- Mn3AlC (Pm-3m), reaction: uptake_O2: the RPA on a reaction (on r²SCAN's orbitals) exothermicity of O2 uptake (RPA) 10.66 eV per molecule